Simulation summary

Crystal  Symmetry  Method  Direction-averaged hole mass m_h (harmonic mean) [mₑ]
Cd6S2Se3Te  P3m1  r2SCAN  0.321